Relaxed structures from a DFT study of these cases:
- a 2-atom Ag cluster on TiN(111), with a full layer of NH in the places of the next N
- a single Ag adatom on TiN(111), with a full layer of NH in the places of the next N
- a 3-atom Ag cluster on TiN(111), with a full layer of NH in the places of the next N
- a 4-atom Ag cluster on TiN(111), with a full layer of NH in the places of the next N
- a 5-atom Ag cluster on TiN(111), with a full layer of NH in the places of the next N
- a 6-atom Ag cluster on TiN(111), with a full layer of NH in the places of the next N

They can include metastable forms and reference structures, such as a clean host or a free molecule. Learned potentials proposed many of the starting structures, and made any amorphous part.

A slab (AgH12N48O12Ti48), relaxed in r2SCAN+rVV10 with the first 48 atoms held:
121
Lattice="10.3475 0 0 -5.1737 8.9612 0 0 0 28.9" pbc="T T F"
O 1.725 0 2
O 6.898 0 2
O -0.862 1.494 2
O 4.311 1.494 2
O 1.725 2.987 2
O 6.898 2.987 2
O -0.862 4.481 2
O 4.311 4.481 2
O -3.449 5.974 2
O 1.725 5.974 2
O -0.862 7.468 2
O 4.311 7.468 2
Ti 3.449 0 2.95
Ti 8.623 0 2.95
Ti 0.862 1.494 2.95
Ti 6.036 1.494 2.95
Ti -1.725 2.987 2.95
Ti 3.449 2.987 2.95
Ti 0.862 4.481 2.95
Ti 6.036 4.481 2.95
Ti -1.725 5.974 2.95
Ti 3.449 5.974 2.95
Ti -4.312 7.468 2.95
Ti 0.862 7.468 2.95
N 0 0 4.17
N 5.174 0 4.17
N 2.587 1.494 4.17
N 7.761 1.494 4.17
N 0 2.987 4.17
N 5.174 2.987 4.17
N -2.587 4.481 4.17
N 2.587 4.481 4.17
N 0 5.974 4.17
N 5.174 5.974 4.17
N -2.587 7.468 4.17
N 2.587 7.468 4.17
Ti 1.725 0 5.389
Ti 6.898 0 5.389
Ti -0.862 1.494 5.389
Ti 4.311 1.494 5.389
Ti 1.725 2.987 5.389
Ti 6.898 2.987 5.389
Ti -0.862 4.481 5.389
Ti 4.311 4.481 5.389
Ti -3.449 5.974 5.389
Ti 1.725 5.974 5.389
Ti -0.862 7.468 5.389
Ti 4.311 7.468 5.389
N 3.45 0 6.608
N 8.623 0 6.608
N 0.862 1.494 6.608
N 6.037 1.491 6.605
N -1.725 2.987 6.608
N 3.449 2.987 6.602
N 0.859 4.481 6.605
N 6.036 4.481 6.602
N -1.725 5.975 6.608
N 3.449 5.974 6.602
N -4.31 7.47 6.605
N 0.862 7.467 6.608
Ti 0.004 0.002 7.827
Ti 2.59 1.5 7.817
Ti 7.761 1.489 7.827
Ti -0.005 2.989 7.827
Ti 5.175 2.985 7.809
Ti 2.584 4.481 7.811
Ti 7.754 4.481 7.817
Ti -0.005 5.973 7.827
Ti 5.175 5.976 7.809
Ti -2.587 7.472 7.827
Ti 2.59 7.461 7.817
Ti 0.004 8.959 7.827
N 4.313 1.491 9.042
N 1.722 2.987 9.042
N 6.9 2.985 9.041
N 4.311 4.481 9.023
N -3.447 5.976 9.041
N 1.722 5.975 9.042
N 4.312 7.47 9.042
N 6.896 0.004 9.051
N -0.862 1.494 9.052
N -0.858 4.481 9.052
N -0.862 7.468 9.052
N -3.452 8.957 9.052
Ti 8.614 0.007 10.287
Ti 0.863 1.485 10.288
Ti 6.022 1.518 10.304
Ti -1.717 2.994 10.287
Ti 3.452 2.989 10.263
Ti 0.89 4.481 10.303
Ti 6.033 4.481 10.259
Ti -1.716 5.968 10.288
Ti 3.452 5.973 10.263
Ti 6.022 7.445 10.304
Ti 0.863 7.477 10.287
Ti -1.733 8.956 10.287
N 5.171 0.003 11.349
N 2.587 1.495 11.342
N 7.759 1.498 11.349
N 0.004 2.986 11.349
N 5.167 3 11.339
N 2.602 4.481 11.34
N 7.759 4.481 11.342
N 0.005 5.975 11.349
N 5.167 5.961 11.339
N -2.588 7.463 11.349
N 2.588 7.467 11.342
N 5.171 8.958 11.349
H 5.169 0.03 12.364
H 7.738 1.515 12.364
H 2.63 1.566 12.355
H 0.026 2.999 12.364
H 5.088 3.145 12.367
H 2.765 4.481 12.366
H 7.671 4.481 12.355
H 5.088 5.817 12.367
H 0.026 5.966 12.364
H -2.61 7.448 12.364
H 2.631 7.396 12.355
H 5.169 8.934 12.364
Ag 4.335 4.481 14.141

A slab (AgH12N48O12Ti48), relaxed in r2SCAN+rVV10 with the first 48 atoms held:
121
Lattice="10.3475 0 0 -5.1737 8.9612 0 0 0 28.9" pbc="T T F"
O 1.725 0 2
O 6.898 0 2
O -0.862 1.494 2
O 4.311 1.494 2
O 1.725 2.987 2
O 6.898 2.987 2
O -0.862 4.481 2
O 4.311 4.481 2
O -3.449 5.974 2
O 1.725 5.974 2
O -0.862 7.468 2
O 4.311 7.468 2
Ti 3.449 0 2.95
Ti 8.623 0 2.95
Ti 0.862 1.494 2.95
Ti 6.036 1.494 2.95
Ti -1.725 2.987 2.95
Ti 3.449 2.987 2.95
Ti 0.862 4.481 2.95
Ti 6.036 4.481 2.95
Ti -1.725 5.974 2.95
Ti 3.449 5.974 2.95
Ti -4.312 7.468 2.95
Ti 0.862 7.468 2.95
N 0 0 4.17
N 5.174 0 4.17
N 2.587 1.494 4.17
N 7.761 1.494 4.17
N 0 2.987 4.17
N 5.174 2.987 4.17
N -2.587 4.481 4.17
N 2.587 4.481 4.17
N 0 5.974 4.17
N 5.174 5.974 4.17
N -2.587 7.468 4.17
N 2.587 7.468 4.17
Ti 1.725 0 5.389
Ti 6.898 0 5.389
Ti -0.862 1.494 5.389
Ti 4.311 1.494 5.389
Ti 1.725 2.987 5.389
Ti 6.898 2.987 5.389
Ti -0.862 4.481 5.389
Ti 4.311 4.481 5.389
Ti -3.449 5.974 5.389
Ti 1.725 5.974 5.389
Ti -0.862 7.468 5.389
Ti 4.311 7.468 5.389
N 8.623 0.001 6.606
N 0.862 1.494 6.601
N 6.035 1.493 6.606
N 3.449 2.987 6.601
N 8.62 2.987 6.604
N 0.862 4.481 6.601
N 6.036 4.481 6.606
N -1.724 5.974 6.606
N 3.451 5.977 6.604
N -4.311 7.468 6.606
N 0.863 7.467 6.606
N -1.723 8.959 6.604
Ti 0.003 0.005 7.817
Ti 2.588 1.491 7.809
Ti 7.757 1.495 7.824
Ti -0.003 2.987 7.809
Ti 5.168 2.987 7.816
Ti 2.588 4.483 7.809
Ti 7.757 4.479 7.825
Ti 0.003 5.969 7.817
Ti 5.174 5.978 7.824
Ti -2.584 7.465 7.824
Ti 2.59 7.471 7.825
Ti 0 8.958 7.824
N 4.314 1.492 9.04
N 9.482 1.493 9.04
N 1.725 2.987 9.024
N 6.903 2.987 9.049
N -0.865 4.482 9.04
N 4.314 4.483 9.04
N 1.725 5.977 9.04
N -0.865 7.472 9.049
N 4.309 7.464 9.049
N -3.448 8.959 9.04
N 6.898 0 9.05
N -3.449 5.974 9.05
Ti 3.438 0.021 10.299
Ti 0.865 1.497 10.264
Ti 6.043 1.498 10.285
Ti -1.701 2.987 10.298
Ti 3.445 2.988 10.263
Ti 0.865 4.478 10.264
Ti 6.042 4.476 10.287
Ti -1.724 5.982 10.286
Ti 3.438 5.955 10.298
Ti 0.856 7.472 10.285
Ti 6.029 7.464 10.285
Ti 3.45 8.954 10.286
N 0.001 0.002 11.341
N 5.173 0.004 11.348
N 2.58 1.506 11.337
N 7.765 1.493 11.348
N 0.014 2.987 11.338
N 5.172 2.988 11.341
N -2.583 4.482 11.348
N 2.58 4.469 11.337
N 0.001 5.973 11.341
N 5.173 5.971 11.348
N -2.589 7.471 11.348
N 2.584 7.465 11.348
H 5.152 0.018 12.363
H 0.041 0.069 12.354
H 7.785 1.504 12.362
H 2.504 1.641 12.365
H 0.168 2.987 12.365
H 5.091 2.986 12.354
H 2.505 4.335 12.365
H -2.561 4.47 12.363
H 0.041 5.906 12.354
H 5.152 5.957 12.363
H 2.582 7.44 12.362
H -2.591 7.495 12.362
Ag 1.736 2.986 14.144

A slab (AgH12N48O12Ti48), relaxed in RPBE with the first 48 atoms held:
121
Lattice="10.3475 0 0 -5.1737 8.9612 0 0 0 28.9" pbc="T T F"
O 1.725 0 2
O 6.898 0 2
O -0.862 1.494 2
O 4.311 1.494 2
O 1.725 2.987 2
O 6.898 2.987 2
O -0.862 4.481 2
O 4.311 4.481 2
O -3.449 5.974 2
O 1.725 5.974 2
O -0.862 7.468 2
O 4.311 7.468 2
Ti 3.449 0 2.95
Ti 8.623 0 2.95
Ti 0.862 1.494 2.95
Ti 6.036 1.494 2.95
Ti -1.725 2.987 2.95
Ti 3.449 2.987 2.95
Ti 0.862 4.481 2.95
Ti 6.036 4.481 2.95
Ti -1.725 5.974 2.95
Ti 3.449 5.974 2.95
Ti -4.312 7.468 2.95
Ti 0.862 7.468 2.95
N 0 0 4.17
N 5.174 0 4.17
N 2.587 1.494 4.17
N 7.761 1.494 4.17
N 0 2.987 4.17
N 5.174 2.987 4.17
N -2.587 4.481 4.17
N 2.587 4.481 4.17
N 0 5.974 4.17
N 5.174 5.974 4.17
N -2.587 7.468 4.17
N 2.587 7.468 4.17
Ti 1.725 0 5.389
Ti 6.898 0 5.389
Ti -0.862 1.494 5.389
Ti 4.311 1.494 5.389
Ti 1.725 2.987 5.389
Ti 6.898 2.987 5.389
Ti -0.862 4.481 5.389
Ti 4.311 4.481 5.389
Ti -3.449 5.974 5.389
Ti 1.725 5.974 5.389
Ti -0.862 7.468 5.389
Ti 4.311 7.468 5.389
N 3.449 0 6.642
N 8.623 0 6.641
N 0.862 1.494 6.642
N 6.037 1.492 6.639
N -1.725 2.987 6.641
N 3.449 2.987 6.636
N 0.86 4.481 6.639
N 6.036 4.481 6.635
N -1.725 5.974 6.641
N 3.449 5.974 6.636
N -4.31 7.47 6.639
N 0.862 7.468 6.642
Ti 0.004 0.002 7.885
Ti 2.591 1.501 7.876
Ti 7.761 1.49 7.885
Ti -0.004 2.989 7.885
Ti 5.175 2.986 7.871
Ti 2.585 4.481 7.871
Ti 7.752 4.481 7.875
Ti -0.004 5.972 7.885
Ti 5.175 5.976 7.871
Ti -2.587 7.472 7.885
Ti 2.591 7.46 7.876
Ti 0.004 8.96 7.885
N 6.896 0.004 9.126
N -0.862 1.494 9.126
N 4.312 1.492 9.118
N 1.723 2.987 9.118
N 6.9 2.986 9.118
N -0.858 4.481 9.126
N 4.311 4.481 9.101
N -3.448 5.976 9.118
N 1.723 5.974 9.118
N -0.862 7.468 9.126
N 4.312 7.47 9.118
N -3.452 8.957 9.126
Ti 8.614 0.005 10.381
Ti 0.863 1.484 10.381
Ti 6.022 1.517 10.4
Ti -1.716 2.993 10.381
Ti 3.45 2.989 10.357
Ti 0.89 4.481 10.4
Ti 6.034 4.481 10.356
Ti -1.716 5.968 10.381
Ti 3.451 5.973 10.357
Ti 6.022 7.444 10.4
Ti 0.863 7.478 10.381
Ti -1.734 8.956 10.381
N 5.17 0.003 11.471
N 2.586 1.492 11.464
N 7.76 1.498 11.472
N 0.004 2.986 11.471
N 5.168 2.998 11.468
N -2.585 4.481 11.464
N 2.599 4.481 11.468
N 0.004 5.976 11.471
N 5.168 5.964 11.468
N -2.588 7.463 11.471
N 2.586 7.47 11.464
N 5.17 8.959 11.471
H 5.168 0.023 12.492
H 7.743 1.51 12.492
H 2.622 1.553 12.483
H 0.021 2.994 12.492
H 5.094 3.131 12.494
H 2.751 4.481 12.494
H 7.69 4.481 12.483
H 5.093 5.831 12.494
H 0.021 5.967 12.492
H 2.622 7.409 12.483
H -2.604 7.451 12.492
H 5.168 8.938 12.492
Ag 4.329 4.488 14.651

A slab (AgH12N48O12Ti48), relaxed in PBEsol with the first 48 atoms held:
121
Lattice="10.3475 0 0 -5.1737 8.9612 0 0 0 28.9" pbc="T T F"
O 1.725 0 2
O 6.898 0 2
O -0.862 1.494 2
O 4.311 1.494 2
O 1.725 2.987 2
O 6.898 2.987 2
O -0.862 4.481 2
O 4.311 4.481 2
O -3.449 5.974 2
O 1.725 5.974 2
O -0.862 7.468 2
O 4.311 7.468 2
Ti 3.449 0 2.95
Ti 8.623 0 2.95
Ti 0.862 1.494 2.95
Ti 6.036 1.494 2.95
Ti -1.725 2.987 2.95
Ti 3.449 2.987 2.95
Ti 0.862 4.481 2.95
Ti 6.036 4.481 2.95
Ti -1.725 5.974 2.95
Ti 3.449 5.974 2.95
Ti -4.312 7.468 2.95
Ti 0.862 7.468 2.95
N 0 0 4.17
N 5.174 0 4.17
N 2.587 1.494 4.17
N 7.761 1.494 4.17
N 0 2.987 4.17
N 5.174 2.987 4.17
N -2.587 4.481 4.17
N 2.587 4.481 4.17
N 0 5.974 4.17
N 5.174 5.974 4.17
N -2.587 7.468 4.17
N 2.587 7.468 4.17
Ti 1.725 0 5.389
Ti 6.898 0 5.389
Ti -0.862 1.494 5.389
Ti 4.311 1.494 5.389
Ti 1.725 2.987 5.389
Ti 6.898 2.987 5.389
Ti -0.862 4.481 5.389
Ti 4.311 4.481 5.389
Ti -3.449 5.974 5.389
Ti 1.725 5.974 5.389
Ti -0.862 7.468 5.389
Ti 4.311 7.468 5.389
N 3.45 0 6.593
N 8.623 0 6.593
N 0.862 1.494 6.593
N 6.037 1.491 6.591
N -1.725 2.987 6.593
N 3.449 2.987 6.588
N 0.859 4.481 6.591
N 6.036 4.481 6.588
N -1.725 5.975 6.593
N 3.449 5.975 6.588
N -4.31 7.471 6.591
N 0.862 7.467 6.593
Ti 0.003 0.002 7.804
Ti 2.59 1.499 7.795
Ti 7.761 1.49 7.804
Ti -0.004 2.989 7.804
Ti 5.175 2.985 7.787
Ti 2.584 4.481 7.788
Ti 7.755 4.481 7.795
Ti -0.004 5.973 7.804
Ti 5.175 5.976 7.787
Ti -2.587 7.471 7.804
Ti 2.59 7.463 7.795
Ti 0.003 8.96 7.804
N 6.895 0.006 9.018
N -0.862 1.494 9.018
N 4.313 1.491 9.009
N 1.722 2.987 9.009
N 6.9 2.985 9.008
N -0.855 4.481 9.019
N 4.312 4.481 8.988
N -3.447 5.977 9.008
N 1.722 5.975 9.009
N -0.862 7.468 9.018
N 4.313 7.471 9.008
N -3.453 8.955 9.018
Ti 8.614 0.006 10.24
Ti 0.863 1.484 10.24
Ti -1.716 2.994 10.24
Ti 3.451 2.99 10.214
Ti 6.032 4.481 10.212
Ti -1.716 5.968 10.24
Ti 3.451 5.972 10.214
Ti 0.863 7.478 10.24
Ti -1.734 8.956 10.24
Ti 6.021 1.52 10.26
Ti 0.893 4.481 10.259
Ti 6.021 7.442 10.259
N 5.17 0.003 11.304
N 2.587 1.494 11.296
N 7.76 1.499 11.305
N 0.005 2.985 11.304
N 5.165 3.002 11.297
N -2.587 4.481 11.297
N 2.605 4.481 11.298
N 0.005 5.976 11.304
N 5.165 5.959 11.297
N -2.587 7.463 11.304
N 2.587 7.468 11.296
N 5.17 8.958 11.304
H 5.168 0.03 12.327
H 7.737 1.516 12.328
H 2.634 1.573 12.317
H 0.028 2.997 12.327
H 5.068 3.177 12.333
H 2.803 4.481 12.332
H 7.664 4.481 12.317
H 5.068 5.785 12.333
H 0.028 5.965 12.328
H -2.61 7.446 12.328
H 2.634 7.389 12.317
H 5.167 8.931 12.327
Ag 4.328 4.481 14.096
